DFT results

formula	case	functional	remark	ΔE_seg relative to the lowest-energy bulk site in CoSi2 (negative values favor segregation) [eV]
interstitial C at the Σ17 (1 -5 5)/(-7 -1 1) asymmetric grain boundary (61.9°) in fluorite CoSi2	site at rank 3 of 107 in descending stability according to a machine-learned interatomic potential, solute atoms per area 0.99 nm⁻²	RPBE	not checked against measurements; may depend on the cell's size	-0.56